{"compound": "ordered Hg0.5Zn0.5S0.25Te0.75", "space_group": "Cm", "method": "HSE06", "heat of formation [eV/atom]": -0.4}
{"compound": "Pt2Bi3Te", "space_group": "P-3", "system": "Br substituting for Te, 1 in 6", "method": "r2SCAN", "density of states within about 0.4 eV of the Fermi energy [states/eV per atom]": 0.430}
{"compound": "Cs2BaThS4", "space_group": "P2/m", "system": "As substituting for S (next to 1 Th), 6.25% As", "method": "HSE06", "calculated HOMO-LUMO gap [eV]": 1.245, "total spin magnetic moment of the cell [Bohr magnetons]": 1, "largest on-site spin moment [Bohr magnetons]": 0.596}
{"compound": "Nb4W5Mo", "space_group": "P4/mmm", "system": "(110) surface, 9.0 Å film", "method": "r2SCAN+SOC", "remark": "doubtful: it includes the strain energy of another functional's geometry", "specific surface energy [J/m²]": 3.0}
{"compound": "GaLaSe2(001) surface", "space_group": "Cmcm", "system": "8.4 Å film", "method": "HSE06", "VBM depth below vacuum [eV]": 3.9}
{"compound": "SrSc4Zn5", "space_group": "P4/mmm", "system": "(110) surface, 9.6 Å film", "method": "r2SCAN", "specific surface energy [J/m²]": 1.1}
{"compound": "Al2B2Fe2Pd(100) surface", "space_group": "Cmmm", "system": "7.2 Å film", "method": "PBEsol", "calculated bandgap energy [eV]": 0.0}
{"compound": "La4Sr(110) surface", "space_group": "I4/mmm", "system": "7.8 Å film", "method": "r2SCAN+D3(BJ)+SOC", "remark": "doubtful", "density of states within about 0.2 eV of the Fermi energy [states/eV per atom]": 1.425}
{"compound": "Y3Rh2ZnAu2", "space_group": "Ama2", "method": "PET-OMAD-S (machine-learned potential)", "volume per atom [Å³/atom]": 20}
{"compound": "Nb2W2CN3", "space_group": "P3m1", "method": "LDA", "density of states within about 0.4 eV of the Fermi energy [states/eV per atom]": 0.270}
{"compound": "BiF6HgNa", "space_group": "P3", "system": "neutral F-site vacancy (next to 2 Bi, 8 F, 1 Hg and 1 Na), 27-atom cell", "method": "LDA", "total spin magnetic moment of the cell [Bohr magnetons]": 1, "largest on-site spin moment [Bohr magnetons]": 0.657}
{"compound": "Br6NaRb2Rh", "system": "slab model of the (10-10) surface, about 13 Å thick (on the ordered crystal's own axes)", "method": "MGGAC", "calculated minimum direct band gap [eV]": 2.581}